Formula; Space group; System; Functional; Remark; Result; experimental value
CaMgCo2N2 (calcium magnesium cobalt nitride); P-4m2, no. 115; -; DFT-r2SCAN; -; net magnetic moment μ 0.0 μB/atom; -
Zn2Ti3O8 (zinc titanium oxide); Cmce, no. 64; (130) surface; DFT-r2SCAN; -; E_surf 0.8 J/m2; -
Fe2O3 (iron oxide); Pc, no. 7; -; r²SCAN+U; -; "largest atomic magnetic moment 3.95 μB; μ_0M 0.53 T; energy change from FM to the most stable non-FM ordering -274 meV per magnetic atom"; "Fe2O3 (hematite, R-3c): ordered moment = 4.9 μB (for Fe, bulk); Fe2O3 (maghemite): saturation magnetisation = 0.54 T"
Ti5Zr3Fe3Li4Na9O27; P1, no. 1; -; DFT-r2SCAN; -; V/N 11 Å3/atom; -
Nb4V3Mn11; P-3m1; (10-11) surface; DFT-r2SCAN; -; E_surf 2.0 J/m2; -
Sn7Se50 (tin selenide); P1, no. 1; spin polarisation off; r²SCAN+rVV10; -; calculated minimum direct band gap 0.29 eV; -
AlC3N5; Pmmn; -; r²SCAN+rVV10; -; "mass density 2.59 g/cm³; signed distance to the hull of all other phases (positive above) 136 meV per atom; E_coh 5.91 eV per atom"; -
Gd2MgO4 (gadolinium magnesium oxide); Cmce, no. 64; -; DFT-r2SCAN; -; net magnetic moment μ 0.0 μB/atom; -
MnZrP2S; P21/m, no. 11; -; r²SCAN+rVV10; -; formation energy from the elements -1.1 eV per atom; -
InTbSiO5; Pbca, no. 61; -; DFT-r2SCAN; 4f levels left out; calculated minimum direct band gap 3.70 eV; -
UTi; Pmma; -; DFT-PBEsol; -; formation energy from the elements -0.1 eV per atom; -
YMoAlC (yttrium molybdenum aluminum carbide); Pbcm, no. 57; -; DFT-r2SCAN; -; formation energy from the elements -0.5 eV per atom; -
Ru2AgGe (ruthenium silver germanide); P1, no. 1; -; DFT-r2SCAN; -; "mass density 10.61 g/cm³; signed distance to the hull of all other phases (positive above) 73 meV per atom; E_coh 4.90 eV per atom; density of states at the Fermi level 0.49 per eV per atom"; -
NbCo2As3 (niobium cobalt arsenide); P21/c, no. 14; -; r²SCAN+rVV10; -; V/N 15 Å3/atom; -
ZrRuF8 (zirconium ruthenium fluoride); P-1, no. 2; -; r²SCAN+rVV10; the magnetic order is undecided; net magnetic moment μ 0.2 μB/atom; -
AlPO4; P-1, no. 2; -; r²SCAN, harmonic; -; "lowest zone-centre optical mode frequency calculated with r2SCAN (negative if imaginary) 146 cm-1; highest Γ-point phonon frequency without LO-TO splitting (r2SCAN) 1198 cm-1; lowest phonon frequency at cell-doubling wave vectors from r2SCAN (negative values denote imaginary modes) 49 cm-1; r2SCAN most negative phonon frequency (0 if no imaginary modes) 0 cm-1; highest lattice vibrational frequency from the r2SCAN meta-GGA 1306 cm-1; phonon DOS centroid (r2SCAN) 558 cm-1"; -
Ni6CrO8 (nickel chromium oxide); Fm-3m, no. 225; start: HSE06; spin-polarised G₀W₀@HSE06 (with r²SCAN+U's spin-orbit coupling added); -; "SOC-corrected G₀W₀ bandgap (HSE06 starting point) 2.53 eV; CBM spin splitting (G0W0+SOC, HSE06 starting point) 1.22 eV; E(lowest empty d) − E_CBM (G₀W₀/HSE06 + SOC) 0.00 eV"; -
alphaII-VO5P; -; -; r²SCAN+rVV10; -; "mass density 3.41 g/cm³; signed distance to the hull of all other phases (positive above) 21 meV per atom; E_coh 5.70 eV per atom"; -
Mn6MoReN8 (manganese molybdenum rhenium nitride); F-43m, no. 216; (110) surface; DFT-r2SCAN; -; E_surf 1.5 J/m2; -
Sr2Co2ScN3; Cmc21; -; DFT-r2SCAN; -; "largest atomic magnetic moment 1.39 μB; μ_0M 0.00 T; energy change from FM to the most stable non-FM ordering -329 meV per magnetic atom"; -
In2GeSe5; Pc, no. 7; -; r²SCAN+rVV10; -; "mass density 5.11 g/cm³; signed distance to the hull of all other phases (positive above) 10 meV per atom; E_coh 3.38 eV per atom"; -
InCd5Sb2As3; Cc, no. 9; -; DFT-r2SCAN; -; ε_∞ (r2SCAN) 19.99; -
SrB4O7; Pmn21, no. 31; -; DFT-HSE06; -; net magnetic moment μ 0.0 μB/atom; -
Ir2WTe6; P21/m; -; r²SCAN+rVV10; -; "mass density 9.81 g/cm³; signed distance to the hull of all other phases (positive above) 66 meV per atom; E_coh 4.49 eV per atom; density of states at the Fermi level 0.40 per eV per atom"; -
HgAgK2AsSe; P-3m1, no. 164; -; r²SCAN+rVV10; -; "shear modulus μ 20 GPa; E 50 GPa"; -
Fe3S2Cl5; Imm2, no. 44; -; r²SCAN+U+rVV10; -; "mass density 2.97 g/cm³; signed distance to the hull of all other phases (positive above) 229 meV per atom"; -
NbWCo2 intermetallic; P-3, no. 147; -; DFT-r2SCAN; -; V/N 14 Å3/atom; -
As9F; R3, no. 146; -; r²SCAN+rVV10; -; "shear modulus μ 10 GPa; E 25 GPa"; -
FeNi4Al6; Immm; -; DFT-r2SCAN; -; "largest atomic magnetic moment 1.36 μB; μ_0M 0.00 T; magnitude of the spin polarisation P at the Fermi energy 0.00 %; energy change from FM to the most stable non-FM ordering -68 meV per magnetic atom"; -
β-Ga2O3; C2/m; no spin; DFT-r2SCAN; -; "mass density 5.93 g/cm³; E_coh 4.93 eV per atom"; "Ga2O3 (C2/m): cohesive energy = 4.94 eV per atom (heats of formation); Ga2O3 (beta, C2/m): density = 5.88 g/cm³"
ilmenite NaSbO3; R-3, no. 148; -; diffusion Monte Carlo on cohesion (with LDA's fixed nodes, against r²SCAN); -; change in cohesive energy on going from DFT to diffusion QMC 0.08 eV per atom; -
GaAlZrO5; P21/c; no spin; r²SCAN+U; -; mass density 5.51 g/cm³; -